Computed values

| formula | space group | system | theory | result | observed |
|---|---|---|---|---|---|
| cubic aluminum arsenide (110) surface | - | 10.1 Å thick | HSE06@PBE | calculated smallest direct gap 1.978 eV | bulk AlAs (F-43m): smallest direct gap 3.13 eV (Gamma-Gamma) |
| sodium sulfide (001) surface | #62 | 4.2 Å thick | PET-OMat-S (machine-learned potential) | surface energy 0.29 J/m² | - |
| Ir1 Pd1 (110) surface | #123 | 3.9 Å thick | MACE-MPA-0 (machine-learned potential) | surface energy 1.90 J/m² | - |
| FePt | R-3m | (11-20) surface, 5.4 Å film | PET-OMat-S (machine-learned potential) | surface energy 2.04 J/m² | - |